We ran r²SCAN-L on ZrNiCuZn (space group F-43m) and found that its enthalpy of formation is -0.28 eV atom⁻¹.

We ran DFT-PBEsol on Ta₂NbRu₂Cu (space group P4mm, #99) and found that its enthalpy of formation is -0.12 eV atom⁻¹.